compound  symmetry  system  method  remark  formation energy [eV]
CrGaB2O6  R-3  neutral Ga vacancy, 40-atom cell, from the pure elements  LAK  doubtful: it includes the strain energy of another functional's geometry  8.5
Ti<sub>2</sub>Pd<sub>2</sub>InGa  No. 187  neutral In vacancy, pure-element reservoirs, 36-atom supercell  r2SCAN meta-GGA  -  1.3
Mg<sub>2</sub>YAg  No. 216  neutral C in an interstitial position, pure-element reservoirs, 32-atom supercell  MS-PBEl  doubtful: it includes the strain energy of another functional's geometry  1.2
TiCuAl<sub>6</sub>  No. 123  neutral B in an interstitial position, pure-element reservoirs, 32-atom supercell  SCAN  doubtful: it includes the strain energy of another functional's geometry  0.6
Ag3VS3Se  R3m  neutral Ag vacancy, 32-atom cell, from the pure elements  HSE06 hybrid DFT  doubtful: it includes the strain energy of another functional's geometry  0.9
AuAg<sub>4</sub>In<sub>7</sub>  No. 38  neutral Au self-interstitial, pure-element reservoirs, 24-atom supercell  DFT (PBEsol)  -  -0.2
HfZr<sub>5</sub>N<sub>3</sub>  No. 65  neutral Hf vacancy, pure-element reservoirs, 36-atom supercell  HSE06 hybrid DFT  doubtful: it includes the strain energy of another functional's geometry  4.4
ZrTa<sub>2</sub>WC<sub>4</sub>  No. 119  neutral W vacancy, pure-element reservoirs, 32-atom supercell  optPBE-vdW  -  2.3
FrRb<sub>3</sub>Se<sub>2</sub>  No. 115  neutral Rb vacancy (site 3 of 3), pure-element reservoirs, 24-atom supercell  MS-B86bl  doubtful: it includes the strain energy of another functional's geometry  2.3
Co<sub>3</sub>Al<sub>3</sub>Si  No. 166  neutral Si self-interstitial, pure-element reservoirs, 28-atom supercell  r2SCAN meta-GGA  -  -0.3
Sn4GeTe5  C2/m  neutral Sn-on-Te antisite (site 3 of 3), 30-atom cell, from the pure elements  DFT (PBEsol)  doubtful  0.9
ordered Sn<sub>0.1875</sub>Ge<sub>0.4375</sub>Si<sub>0.375</sub>  No. 8  neutral Sn vacancy (site 3 of 3), pure-element reservoirs, 32-atom supercell  HSE06 hybrid DFT  doubtful: it includes the strain energy of another functional's geometry  1.9